Within r2SCAN, tetragonal cobalt palladium silicide CoPd7Si2 [I4/mmm, No. 139] is found to have a volume of 14.9 Å³/atom.
Within PBEsol, PbSnTeSe [Pmm2] (-0.5% uniaxial strain along [100]) is found to have a volume of 30.1 Å³/atom.
Within r2SCAN, BiGa3N4 [Pmm2] is found to have a volume of 13.4 Å³/atom.
orthorhombic intermetallic PtCu3 [Pmm2, No. 25] (-3% [010] uniaxial strain) was studied in MEAM (force field) (remark: doubtful: it relaxed to a cell whose proportions differ from the given one's by over 8%), where its volume equals 12.7 Å³/atom.